DFT results

Q: What does DFT-PBEsol give for 4H-gold (space group No. 194) (+1.5% [0001] uniaxial strain)?
A: The average transverse strain is -0.554 %.

Q: What does DFT-PBEsol give for AlNb<sub>3</sub>C<sub>2</sub> (space group No. 194) (-1% [0001] uniaxial strain)?
A: The average transverse strain is 0.268 %.

Task: estimate the DFT-PBEsol result for AlInCu<sub>2</sub>O<sub>4</sub> (space group No. 166) (+2% [0001] uniaxial strain) (remark: doubtful).
Answer: average transverse strain -0.726 %

Q: What does DFT-PBE give for WHfN<sub>2</sub> (space group No. 187) (-2.4% [0001] uniaxial strain)?
A: The average transverse strain is 0.682 %.